BLYP gives ordered CrAs$_{0.5}$Sb$_{0.5}$(11-20) (P-6m2) (thickness t = 5.7 Å) a net spin moment of 1.48 μ_B/atom.
MACE-MPA-0 (machine-learned potential) gives the (10-10) surface of LiIO3 (P63) (14.0 Å film) a surface formation energy of 0.36 J/m².
DFT (PBE) gives neutral v$_{Sn}$ in Ba$_2$ZrSnO$_6$ (P4/mmm) (40 atoms/cell) a net spin magnetic moment per cell of 4 Bohr magnetons and a largest local spin magnetic moment μ$_{spin}$ of 0.339 Bohr magnetons.
DFT (PBEsol) gives the (100) surface of GaAl3 (P21/m) (19.9 Å film) (remark: doubtful: it includes the strain energy of another functional's geometry) a surface formation energy of 0.88 J/m².
PBE+D3(BJ) predicts that a freestanding sheet of platinum(IV) sulfide (PtS$_2$) (P-3m1) (2 layers thick) has an ionisation energy of 5.51 eV.
r2SCAN meta-GGA gives a freestanding sheet of TaWMoS$_6$ a unit-cell parameter a of 3.252 Å, a b-axis lattice constant of 16.89 Å and a distance between the outermost atomic planes of 3.106 Å.
PBE+D3(BJ) predicts that molybdenum sulfide selenide (MoSeS) (P-3m1) has a unit-cell parameter a of 3.210 Å and a c of 24.80 Å.
DFT (PBE) gives an Ag dopant on a Ge site (Ag_{Ge}) (next to 3 Se and 3 Te) in Ge3SSeTe (Cm) (doped at 1 in 12, biaxially strained by -1.5% in the (11-20) plane) a theoretical maximum gap around the Fermi energy of 0.489 eV and a theoretical occupied-unoccupied gap of 0.000 eV.